Calculations on tetragonal Ba2OSe in P4/nmm, #129 with the Bethe-Salpeter equation (on r²SCAN's bands) yield a S1 exciton binding energy (BSE) of 0.269 eV and an energy of the first bright exciton relative to the lowest singlet exciton of 140 meV.
With the Bethe-Salpeter equation (on r²SCAN's bands), we obtain for orthorhombic AlSnO(BO3) in Pnma, #62 a S1 exciton binding energy (BSE) of 0.483 eV, an energy of the first bright exciton relative to the lowest singlet exciton of 235 meV, an E(first non-dark singlet) − E(S1) of 235 meV, a total oscillator strength density of the lowest-lying bright exciton of 4.94 per nm³, an oscillator strength f of the lowest-energy bright exciton, maximized over light polarization of 14.8 per nm³ and a singlet–triplet energy gap ΔEST of 492.4 meV.